First-principles data

amorphous phase of In-Ga-Zn-O with 10:1:1 cation stoichiometry, In atom (bonded to 5 O; 3.50 Å from the defect) at interstitial H (charge -1; as H on metal; nearest metals In at 1.7 Å, In at 2.2 Å, Zn at 2.3 Å, Zn at 3.4 Å and In at 3.5 Å) | r2SCAN meta-GGA (remark: such values missed their lab check, which had only other elements; a learned potential made the glass; usually not the lowest form at this charge; includes a lasting rearrangement of the glass) | ¹¹⁵In C_Q: -153 MHz | EFG asymmetry parameter η: 0.83